Computed values

ZrTiS6 in No. 6, strained +3.6% in shear between [010] and [001] by rVV10 → lowest optical phonon frequency at Γ (imaginary shown as negative) 44.89 cm-1
AgMnAlTe3 in Cm by r²SCAN+rVV10 (remark: not the ground state; doubtful) → electron effective mass 0.52 m₀
Mg2Zn2S3Te in No. 38, pressurized to 3 GPa by DD-r²SCANH → calculated bandgap 2.71 eV
Fe3NiB2 in No. 42 by HISS → volume per atom 9.2 Å3/atom
Bi3SbS4Br4 in P1, +2.4% biaxial strain in the (100) plane, other dimensions held by HSE06+D3(BJ) → calculated Eg^dir 2.433 eV, E(ε) − E(0) 6.653 meV atom⁻¹, mean in-plane stress σ∥ (positive = tensile) 1.547 GPa
In4P3As in No. 156, +2.4% axial strain along [0001] at fixed cross-section by vdW-DF3-opt2 → E(ε) − E(0) 4.793 meV atom⁻¹, axial stress under uniaxial loading (tensile positive) 2.556 GPa
Ba3SrI4Br4 in Pm by PBEsol → bulk modulus K 30 GPa
In2Ga2Al3As7 in No. 160 by PET-MAD-S 1.6 (machine-learned potential) → Voigt–Reuss–Hill shear modulus 34.50 GPa, aggregate Young's modulus Y (VRH) 87.52 GPa, C11 114.8 GPa, C12 39.97 GPa, C13 32.44 GPa, C33 127.3 GPa
RbAgSe in No. 194, lattice parameters set to RbAgS values by GW (G0W0 from HSE06) → calculated bandgap 1.33 eV
MgYAu2Cd2 in No. 164, (0001)-plane biaxial strain: +1% by HSE06 (remark: without LO-TO splitting) → highest phonon wavenumber at q = 0 (without LO–TO splitting) 231 cm-1
MgSrZn2O4 in No. 121 by SevenNet-l3i5 (machine-learned potential) → lowest optical phonon frequency at Γ (imaginary shown as negative) 128.3 cm-1
ZnCdN4F4 in No. 12 by PBE0 → calculated bandgap 7.38 eV
TiNbRu3Ag in Amm2 by WC → calculated bandgap 0.00 eV
NaGeP in No. 186 by PBEsol → bulk modulus K 43 GPa
NaCdI3 in C2/m by vdW-DF2 → volume per atom 40.3 Å3/atom
Cs3RbAu2HCl in Pm by PET-OMat-S (machine-learned potential) → ΔHf -0.71 eV/atom